[HISS] orthorhombic TaW3Mo2 (space group Cmm2): D(E) averaged from about 0.2 eV below to about 0.2 eV above EF = 0.311 states/eV per atom